Calculated properties

When the B-B pair (B_Si–B_C) in 4H-SiC [P6_3mc, no. 186] (4H polytype, charge -1, Cs symmetry, local vibrational mode: the only one, mainly a stretch of C-B, in a phonon gap) is calculated with r²SCAN (remark: its lab check passed, but had no case like this), the ¹²C→¹³C isotope shift of the harmonic frequency for one C atom 1.70 Å from the defect's B is -14.6 cm^-1.
When the Zn-N pair (Zn_Cu–N_O) in cuprite Cu2O (charge 0, C3v symmetry, local vibrational mode: the 2nd highest of 2, 2-fold degenerate) is calculated with r²SCAN (remark: its lab check passed, but had no case like this), the harmonic ¹⁴N → ¹⁵N isotope shift for the defect N atom is -17.4 cm^-1.
When the Be-B pair (Be_i–B_Ga) in wurtzite GaN [P6_3mc, no. 186] (charge 0, C1 but nearly Cs symmetry, local vibrational mode: the 9th highest of 13, in a phonon gap) is calculated with r²SCAN (remark: its lab check passed, but had no case like this), the harmonic vibrational frequency shift on substituting ¹⁰B for the defect's ¹¹B is 6.9 cm^-1.
We ran r²SCAN on Be on Ga's site next to Ca on Ga's site in β-Ga2O3 [C2/m] (charge 0, at a 6-fold site of Ga and a 4-fold site of Ga, C1 symmetry, local vibrational mode: the 2nd highest of 2, shared by the defect's O and Be) (remark: its lab check passed, but had no case like this) and found that its harmonic wavenumber shift Δν on substituting ¹⁸O for ¹⁶O at the defect's oxygen site is -10.6 cm^-1 and its Δω_harm (¹⁶O → ¹⁸O, one O at 1.51 Å from the defect O) is -13.7 cm^-1.